Computed values

Rh₆Zn₅Ga in Cmmm by r²SCAN → g(EF) 0.38 per eV per atom
K4MnNp3Te8 in R-3m by r2SCAN+rVV10 → neptunium 5f band centre (filled states only, Fermi level at zero) -0.88 eV, number of electrons in occupied 5s states per Te atom 1.7, tellurium 5s band centre (filled states only, Fermi level at zero) -10.48 eV, number of electrons in occupied 5p states per Te atom 4.7, tellurium 5p band centre (filled states only, Fermi level at zero) -2.08 eV
BiCd₄O(BO₃)₃ in Cm by r²SCAN → electron band mass 1.10 m₀
Fr3ICl2 in P-3m1 by r2SCAN + spin-orbit coupling → VB spin splitting 0.00 meV, linear spin-splitting coefficient for holes 0.00 eV Å, conduction-band spin splitting Δc 0.00 meV, conduction-band spin-splitting constant α 0.00 eV Å
La₅Zn₄In in P4/mmm by r²SCAN → ωp 3.61 eV, vF,rms 3.89 ×10⁵ m/s, product of resistivity and mean free path 18.1 ×10⁻¹⁶ Ω m², smallest principal plasma frequency 3.42 eV, highest plasma frequency ωp in any direction 3.70 eV, resistivity scaling figure of merit ρλ for the best axis 16.7 ×10⁻¹⁶ Ω m²
Ag₃Sb in Pmmn by r²SCAN → modulus of rigidity (G) 19.2 GPa, modulus of elasticity 53.4 GPa, Poisson's coefficient ν 0.39, crystal density 9.50 g cm⁻³, B 83.5 GPa, universal elastic anisotropy index 0.41; vs experiment: Ag3Sb (dyscrasite, Pmm2): density = 9.74 g/cm³
Ti₄Ni₃Pd in R3̄m by r²SCAN → maximum ρλ over the transport axes 12.1 ×10⁻¹⁶ Ω m², degree of transport spin polarisation -18 %
Na₄Pu₃MoN₈ in Cm by r2SCAN shifted to the HSE06 gap → theoretical absorption onset energy minus bandgap 0.09 eV, absorption threshold for vertical transitions at α = 10 μm⁻¹ 0.46 eV, direct contribution to the absorption coefficient at 589 nm 18 per μm, theoretical maximum power conversion efficiency of a 0.5 μm thick solar cell from direct absorption 6.0 %